wurtzite GaN (P63mc), Li on Ga's site next to S on N's site, charge 0, spin 1/2, about Cs symmetry, nucleus: Ga with 4 N at 1.94 to 1.95 Å, 3.52 Å from the atom with the most spin
functional: HSE06
remark: the isotropic part lacks core polarization
isotropic ⁶⁹Ga hyperfine coupling a: -9.52 MHz
axial ⁶⁹Ga hyperfine coupling b (A∥ = a + 2b): 0.46 MHz